Simulation summary

PBEsol+DMFT gives the Zr₅Fe₄Rh (101) surface (P4/mmm, No. 123) (9.3 Å film) a calculated band gap of 0.0 eV.
r²SCAN+D3(BJ) predicts that the (100) surface of Ta4AlGe (I422) (9.4 Å film) has a density of states within about 0.2 eV of the Fermi level of 0.734 states/eV per atom.